Computed values

| compound | space group | system | method | result |
|---|---|---|---|---|
| CdCu2SiSSe3 | Cm | -0.8% uniaxial strain parallel to [100] | r²SCAN | E_strain 0.319 meV/atom; tension-positive uniaxial stress -0.609 GPa |
| PtV2Si2 | P4/mbm | - | HSE06 | calculated energy gap 0.00 eV |